When the (11-21) face of manganese nitride Mn₃N (space group P6₃22) is calculated with RPBE, the adsorption energy of H by RPBE is -0.63 eV, the adsorption energy of OH by RPBE is -0.90 eV and the adsorption energy of H less that of OH by RPBE is 0.27 eV.
We ran RPBE on the (100) face of gersdorffite-P213 (nickel arsenic sulfide) (slab: large) and found that its adsorption energy of H by RPBE is 0.196 eV, its adsorption energy of CO by RPBE is -0.35 eV and its adsorption energy of H less that of CO by RPBE is 0.54 eV.
When the (10-10) face of gadolinium iron boride GdFe₄B (space group P6/mmm) is calculated with RPBE, the adsorption energy of H by RPBE is -0.771 eV.
We ran RPBE on the (10-1) face of Ti₂S₃ (titanium(III) sulfide) (space group C2/m) and found that its adsorption energy of H by RPBE is 0.47 eV, its adsorption energy of S by RPBE is -0.14 eV and its adsorption energy of H less that of S by RPBE is 0.60 eV.
We ran RPBE on the (11-22) surface of Hf5Ga3 (space group P63/mcm) and found that its adsorption energy of H by RPBE is -1.126 eV.
We ran RPBE on Ni₃Mg₂Si Laves phase and found that its adsorption energy of H by RPBE is -0.73 eV, its adsorption energy of S by RPBE is -2.41 eV and its adsorption energy of H less that of S by RPBE is 1.68 eV.
When intermetallic Ce₃Ni₂Sn₇(151) surface (space group Cmmm) is calculated with RPBE, the adsorption energy of H by RPBE is 0.01 eV, the adsorption energy of CO by RPBE is -1.15 eV and the adsorption energy of H less that of CO by RPBE is 1.16 eV.
We ran RPBE on intermetallic Mn₅Ga₃(221) surface (space group Cmmm) (remark: relaxed again into space group Amm2) and found that its adsorption energy of H by RPBE is -0.77 eV, its adsorption energy of OH by RPBE is -0.74 eV and its adsorption energy of H less that of OH by RPBE is -0.03 eV.